DFT results

1. Er3HoTl4S8 (No. 166): r²SCAN+rVV10 mean atomic volume 25 Å3/atom
2. RhCo2CsCl8 (No. 148): r²SCAN+U+rVV10 mean atomic volume 25 Å3/atom
3. ZrAg3S4 (No. 215): r²SCAN+rVV10 mean atomic volume 28 Å3/atom
4. MnFe3Sn2P6O24 (No. 146): r²SCAN+U mean atomic volume 12 Å3/atom
5. Tl3At2Br (No. 71): r²SCAN+rVV10 mean atomic volume 41 Å3/atom
6. SrK8Te6 (No. 121): r²SCAN+rVV10 mean atomic volume 37 Å3/atom
7. Co2Ti3Sc (No. 26): DFT (r2SCAN) mean atomic volume 16 Å3/atom
8. CuY (No. 63): DFT (r2SCAN) mean atomic volume 22 Å3/atom